Crystal	Space group	System	Method	Remark	Result
O₂* dissociation to 2 O* on Ru(0001) pre-covered with 5.9 O atoms/nm²	-	1.02 nm² surface supercell	harmonic transition-state theory on r²SCAN+rVV10//rev-vdW-DF2	the same calculation in rev-vdW-DF2 missed its lab check on clean surfaces' barriers; any barrier to entering the layer is left out; no saddle, as the path falls straight to the products	decadic logarithm of the reactive sticking coefficient at 300 °C in the absence of blocking by the layer 0.0
L21 ScPd₂In	-	cell and coordinates from the r²SCAN meta-GGA	r²SCAN + Boltzmann transport with a constant mean free path	this method missed its lab check; the lattice has imaginary phonons at 295 K in one or more functionals	apparent carrier density 1/(e·abs(⟨RH⟩)) at 295 K 6.27 ×10²² cm⁻³; ratio of Hall mobility to mean free path (in nm) at 295 K 0.998 cm2/V·s
amorphous Ta2O5 with 4.7 OH per nm²	-	reaction O-H* + Hf(MeCp)2Me(OMe) → O-Hf(MeCp)2Me* + MeOH (Hf(MeCp)2Me(OMe) = methoxo(methyl)bis(methylcyclopentadienyl)hafnium), 1.27 nm² cell, gas at 10 Pa	transition-state theory on r²SCAN+rVV10	this method missed its lab check on sticking probabilities; one patch of a glass that a learned potential made; the adsorbed molecule has a nearly broken bond; the slab has a lower form; with estimated vibrations	common logarithm of the net per-site reaction rate in s⁻¹ at 150 °C, competition from other reactions ignored 4.1; common logarithm of the net per-site reaction rate in s⁻¹ at 250 °C, competition from other reactions ignored 4.1; common logarithm of the net per-site reaction rate in s⁻¹ at 350 °C, competition from other reactions ignored 3.9; common logarithm of the net per-site reaction rate in s⁻¹ at 450 °C, competition from other reactions ignored 3.3
β-Si₃N₄(0001) with surface group densities of 6.0 nm⁻² (OH) and 6.0 nm⁻² (NH)	-	reaction O-H* + HfCp2Cl2 → O-Hf(C5H5)2Cl* + HCl (HfCp2Cl2 = dichlorobis(cyclopentadienyl)hafnium), 1.50 nm² supercell, gas pressure 10 Pa	transition-state theory on r²SCAN+rVV10	not checked against measurements; the slab has a lower form	activation energy from the local Arrhenius slope for gaseous product desorption at 250 °C 0.29 eV; base-10 logarithm of the Arrhenius A factor for release of the gaseous product from the surface, in s⁻¹, at 250 °C 15.1; base-10 logarithm of the product desorption rate constant in s⁻¹ at 250 °C 12.3
diamond cubic Si	Fd-3m	interstitial As, in its lowest form at each charge	HSE06	it may have changed its form	ΔEf at -2% biaxial strain in the (001) plane, lowest-energy defect orientation, q = 0 68 meV
freestanding (111)-oriented monoclinic HfO₂ (P21/c) thin film with a thickness of 5 cation layers	-	3 H₂O adsorbed on each surface per 49 Å² cell	r²SCAN on r²SCAN+rVV10 geometries	the same calculation in r2SCAN+rVV10 missed its lab check	surface formation energy (mean of both faces, relative to the crystal and free H2O at 0 K) 0.0 J/m²; ΔE per adsorbed H₂O with respect to the clean film (negative when adsorption is favored) -1.465 eV
the aqueous oxidation of the Ge-H bond of Ge(GeH3)3-H (a cluster model of germanium) by H2O2	-	3 further explicit waters, etchant at 1 mol/L, one-step oxidation	ωB97M-V/SMD//B3LYP-D4	this method missed its lab check	ΔE_elec of the reactant complex vs. separated reactants -25.5 kJ mol⁻¹; electronic energy ΔE of the product complex referenced to the free reactants -392.7 kJ mol⁻¹
Al₂O₃ (amorphous, 7.2 surface OH per nm²)	-	N atom (bonded to H and 2 C, and to Al of the surface) of intact adsorbed HNEtMe, coverage = 0.90/nm2	r²SCAN ΔSCF on r²SCAN+rVV10 geometries	not checked against measurements; one small patch, and a learned potential made the glass; the surface is metastable, as it has a lower form	core-level N 1s binding-energy shift (relative to N bonded to H and 2 C in gaseous HNEtMe) 0.95 eV; initial-state part of the N 1s shift (relative to N bonded to H and 2 C in gaseous HNEtMe) 2.09 eV; final-state (screening) part of the N 1s shift (relative to N bonded to H and 2 C in gaseous HNEtMe) -1.14 eV
the reaction SiCl2* → SiCl* + Cl* on Ru/Si-terminated CsCl-type RuSi(110)	-	-	harmonic transition-state theory on optB88-vdW//rev-vdW-DF2	the same calculation in rev-vdW-DF2 missed its lab check on barriers	lg(k_fwd/s⁻¹) at 200 °C 6.4; lg(k_fwd/s⁻¹) at 300 °C 7.5; lg(k_fwd/s⁻¹) at 400 °C 8.2; log10 of the reverse reaction rate per site in s⁻¹ at unit coverages and 300 °C 11.4; log10 of the reaction probability per gas-surface collision at 300 °C 0.0
Cu	Fm3̄m	decohesion at a (111) layer of titanium atoms substituting for copper, Ti areal density 4.52 nm⁻², i.e. 1 per 4 in-plane primitive cells, uncharged cell, interlayer spacing 2.06 Å at the cut	r2SCAN	-	normal traction Tn at rigid opening δ = 2.2 Å 3.80 GPa
amorphous indium gallium zinc oxide with an atomic ratio of In:Ga:Zn = 4:2:3	-	In atom (bonded to 5 O; to 4 O without the defect; 2.53 Å from the defect) at interstitial H (charge +1; as a hydroxyl; nearest metals Zn at 2.4 Å, In at 2.5 Å, Zn at 2.6 Å, In at 2.7 Å and Ga at 3.0 Å)	r2SCAN	not checked against measurements; a learned potential made the glass; without the cell's charged background, about 0.2 eV higher per unit of positive charge; with the core hole its sign may differ	In 1s binding energy shift without final-state effects, relative to the In average in the defect-free film 0.49 eV; initial-state contribution to the In 1s binding energy shift, referenced to the same atom with no defect present 0.40 eV
fluorine ingress at the Al/Sc-terminated (111) face of Al₃Sc	-	1.1 × 10¹⁴ F atoms/cm², from the preferred adsorption site to the preferred site up to 2.15 Å below the surface	rev-vdW-DF2 + harmonic transition-state theory	not checked against measurements	decadic logarithm of the 200 °C rate coefficient in s⁻¹ -7.8; decadic logarithm of the 300 °C rate coefficient in s⁻¹ -4.3; decadic logarithm of the 400 °C rate coefficient in s⁻¹ -1.7
Cl₂ adsorbed on the chlorine-terminated Si₀.₅Ge₀.₅(100) surface with a (2×1) dimer reconstruction and a single Cl on each dimer atom	-	coverage 0.82 per nm², reacted: split into 2 × Cl (on Si), 1 Cl-Cl bond opened	HSE06-D3//r²SCAN+rVV10	not checked against measurements; one random arrangement of the alloy; other products may be lower	reactive adsorption energy E_ads vs. gas-phase adsorbate (more negative = stronger binding) -1.73 eV
isolated Rb⁰–Tl⁰ atom pair	-	lowest-lying state found, measured from the free-atom dissociation limit	scalar-relativistic Hartree-Fock	not checked against measurements	interaction energy ΔE_int at 0.8 Å 692.9 eV; interaction energy ΔE_int at 0.9 Å 429.9 eV; interaction energy ΔE_int at 1 Å 273.0 eV
TaSi₂	P6₂22	vacancy-mediated migration of titanium, occupying the Ta lattice site, associated with a missing Ta atom	RPBE on r²SCAN geometries	not checked against measurements; an upper bound; activation energies built on it missed their lab check	activation energy for migration in the [001] direction 5.29 eV; Em (3D), upper bound 5.33 eV; highest saddle-point energy for solute jumps, relative to the most stable solute–vacancy pair 4.29 eV
amorphous indium gallium zinc oxide with an atomic ratio of In:Ga:Zn = 3:2:1	-	O atom (bonded to 3 In and 1 Ga at 1.92 to 2.32 Å), pristine, quenched model 1	r2SCAN	such values missed their lab check; a learned potential made the glass	¹⁷O quadrupolar coupling constant C_Q -1.73 MHz; ηQ 0.81